NaCaClBr2 (Cmcm) | r²SCAN (remark: doubtful) | mean electron effective mass 0.37 electron masses
Ag2Al2S2TeSe (P1, #1) | PBEsol | mean electron effective mass 0.16 electron masses
LiAl4InS4Se4 (P-42m) | SCAN+rVV10 | mean electron effective mass 0.32 electron masses
Sr2NiF6 (P-3m1, #164) | LDA+U (remark: doubtful) | mean electron effective mass 4.52 electron masses